Simulation summary

Within ωB97M-V/SMD//B3LYP-D4 with no outer waters, [Pb(C<sub>4</sub>H<sub>4</sub>O<sub>6</sub>)(H<sub>2</sub>O)] in aqueous solution (distorted seesaw, singlet, ligand bound by 1 alcohol OH and 2 carboxyl O, protonated at alcohol O and coordinated alcohol O; ligand, in any protonation state: L-tartrate) is found to have a lowest Wiberg bond order from Pb to the ligand's carboxyl O of 0.34, a highest Wiberg bond order from Pb to the ligand's carboxyl O of 0.35, a Wiberg bond order from Pb to the ligand's alcohol OH of 0.20 and a Wiberg bond order from Pb to water of 0.22.